Simulation summary

| compound | symmetry | system | functional | net spin moment [μB/atom] |
|---|---|---|---|---|
| Hf$_2$VS$_5$Te | P3m1 | at the lattice parameters of Hf$_2$TaS$_5$Te | r²SCAN+rVV10 | 0.13 |